Computed values

We ran PET-OMAD-S (machine-learned potential) on the (001) face of Au4Si [C2221, No. 20] (7.8 Å thick layer) and found that its E_surf is 0.83 J/m^2.

When the (10-10) face of ZrCoC [P-62m, No. 189] (20.6 Å thick layer) is calculated with DFT-LDA (remark: doubtful: it includes the strain energy of another functional's geometry), the E_surf is 2.94 J/m^2.

We ran HSE12s on the (100) face of SrNi2Si [Pmmn, No. 59] (7.9 Å thick layer) (remark: doubtful: it includes the strain energy of another functional's geometry) and found that its E_surf is 1.31 J/m^2.

We ran r2SCAN meta-GGA on the (110) face of ScRu2Bi [Fm-3m, No. 225] (4.5 Å thick layer) and found that its E_surf is 1.40 J/m^2.

When the (010) face of Sc5ZrRh6 [Cmmm, No. 65] (6.7 Å thick layer) is calculated with DFT (PBEsol), the E_surf is 1.75 J/m^2.

When the (110) face of B2 LuCd (7.7 Å thick layer) is calculated with DFT (PBEsol), the E_surf is 1.16 J/m^2.

We ran DFT-LDA on the (10-10) face of Zn3S2Se [P31m, No. 157] (11.5 Å thick layer) (remark: doubtful: it includes the strain energy of another functional's geometry) and found that its E_surf is 0.52 J/m^2.

We ran SCAN+rVV10 on the (001) face of Pt2Cu [I4/mmm, No. 139] (22.3 Å thick layer) (remark: doubtful: it includes the strain energy of another functional's geometry) and found that its E_surf is 2.43 J/m^2.